Calculations on the etch step (*Si)SiCl3 + H2O(g) → *SiH + SiCl3(OH)(g) (H2O breaking the last Si-Si back bond; once the site has reacted with 2 Cl2) on Cl-terminated Si(100)-(2×1) (one Cl per dimer atom) (cell area 1.18 nm²) with HSE06-D3(BJ)//r²SCAN+rVV10 with a CCSD(T) cluster correction (remark: r2SCAN+rVV10 missed its lab check on barriers; includes the strain of a crowded layer; may include the relief of strain in an etched pit; the saddle covers only part of the step; the saddle may be that of another motion) yield an E(TS) − E(adsorbed products) of 4.12 eV. Calculations on the etch step *ZrF4 + HCl(g) → *ZrF4-Cl + H (on 1 O), where Cl is shared with Zr (HCl splitting its H-Cl bond) on ZrO2(-111) (monoclinic), fluorinated, 18.0 F per nm² (initial Zr coordination: O at 1.97, O at 1.99, O at 2.24, F at 2.02, F at 2.07, F at 2.16, F at 2.36 Å, lateral cell area 1.33 nm²) with RPBE//r²SCAN+rVV10 (remark: not checked against measurements; a lower path may exist; the product is barely a minimum; the saddle may be that of another motion; the surface is metastable, as it has a lower form) yield a reverse barrier of -0.01 eV. Calculations on the etch step *GaCl2 + Cl2(g) → *GaCl2-Cl + Cl (on 1 As), where Cl is shared with Ga (Cl2 splitting its Cl-Cl bond; once the site has reacted with 2 Cl2) on bare GaAs(110) (1.35 nm² cell) with HSE06-D3(BJ)//r²SCAN+rVV10 (remark: not checked against measurements; a barrierless path may exist; a higher saddle may lie on the way; a lower path may exist; the molecule first splits at other atoms; the saddle covers only a later part of the step; the saddle covers only part of the step) yield a reverse barrier of 0.11 eV. Calculations on the etch step (*N)SiF3 + SF4(g) → *N(SF3) + SiF4(g) (SF4 breaking the last Si-N back bond; once the site has reacted with 2 HF; the site also has a dative bond) on β-Si3N4(0001) with 6.0 NH2 and 6.0 NH per nm² (1.50 nm² cell) with HSE06-D3(BJ)//r²SCAN+rVV10 with a ωB97M-V cluster correction (remark: r2SCAN+rVV10 missed its lab check on barriers; a higher saddle may lie on the way; other bonds change too; the reference surface relaxed to a lower form; the saddle covers only a later part of the step; the saddle covers only part of the step) yield a reverse barrier height (from an intermediate state) of 1.25 eV. With HISS, we obtain for a Ga dangling bond (backed by three N) near the interface of SiO2 on the polar faces of Al0.25Ga0.75N (0.6 Å into the Al0.25Ga0.75N from interface 1, the metal face, (0001), of Al0.25Ga0.75N against SiO2, total charge 0, reaction: among the atoms of Ga-Cl + H2O, a step that breaks Al-Cl and forms Al-O) (remark: one path at one site in one model; a more direct path may be much lower; not checked against measurements) a reverse barrier of 1.92 eV. Calculations on a regular Si-O bond near the interface of HfO2/nitrided SiO2 on Si(001) (1.4 Å into the amorphous SiO2 from interface 2, the first interface of SiO2 with HfO2, total charge 0, reaction: Si-O + H2O → Si-OH + H-O) with RPBE (remark: one path at one site in one model; not checked against measurements) yield a reverse barrier of 0.47 eV. With RPBE//r²SCAN+rVV10, we obtain for the etch step (*O)3Si(NH2) + HF(g) + NH3(g) → (*O)2SiF(NH2) + *OH + NH3(g) (HF breaking the Si-O back bond, with NH3 as the proton's relay) on α-cristobalite SiO2(101) with 4.9 NH2 per nm² (cell area 1.63 nm²) (remark: r2SCAN+rVV10 missed its lab check on barriers; the surface is metastable, as it has a lower form) an E(TS) − E(adsorbed products) of 0.12 eV. Calculations on the etch step (*Si)SiCl3 + *Ge-Cl → *Si-*Ge + SiCl4(g), where the two that stay were already bonded before the step (SiCl4 leaving, with a neighbour's Cl; once the site has reacted with 2 Cl2) on Si0.5Ge0.5(100)(2×1) with two Cl per dimer (one on each atom) (starting coordination of the Si site: 3 Cl at 2.05, 2.05, 2.06 Å + 1 Si at 2.46 Å, scissile bond 2.46 Å, A_cell = 1.22 nm²) with rev-vdW-DF2//r²SCAN+rVV10 (remark: r2SCAN+rVV10 missed its lab check on barriers; includes the strain of a crowded layer; may include the relief of strain in an etched pit; one random arrangement of the alloy) yield an E(TS) − E(adsorbed products) of 1.24 eV. Calculations on a Si dangling bond back-bonded to three O atoms near the SiO2/Si(110) interface (4.3 Å into the amorphous SiO2 from interface 2, total charge 0, reaction: Si-H + H2O → Si-OH + H2) with r²SCAN+rVV10 (remark: one path at one site in one model; may include a change elsewhere in the stack; not checked against measurements) yield a reverse barrier of 2.12 eV. With HISS, we obtain for an N dangling bond (backed by two Si) near the interface of Si3N4 on Si(001) (1.6 Å into the amorphous Si3N4 from interface 2, total charge -1, reaction: N-H → bare N + H in a nearby bond) (remark: one path at one site in one model; the bonds that change differ from those named; the products have a lower arrangement; not checked against measurements) a reverse barrier of 0.37 eV. Calculations on the etch step *Al + *OH + HCl(g) + H2O(g) → *Al-Cl + H2O(g) + H2O(g) (HCl turning OH into H2O, with H2O as the proton's relay) on AlN(10-10) passivated with a single OH on every outermost Al and a single H on every outermost N (cell area 0.93 nm²) with HSE06-D3(BJ)//r²SCAN+rVV10 (remark: not checked against measurements; a higher saddle may lie on the way; the saddle covers only a later part of the step; the saddle covers only part of the step; the surface is metastable, as it has a lower form) yield a reverse barrier height (from an intermediate state) of 0.66 eV. With rev-vdW-DF2//r²SCAN+rVV10, we obtain for the etch step CCl4(g) → CCl3 (on 1 Ru) + Cl (on 1 Ru), where the CCl3 is held only through its Cl, with no bond from its C to the surface (CCl4 breaking its C-Cl bond) on clean (110) surface of RuO2 (1.18 nm² supercell) (remark: not checked against measurements; a far lower form of the product probably exists; its electronic state is in doubt; r2SCAN+rVV10's magnetism here may be an artefact) a reverse barrier of -0.06 eV.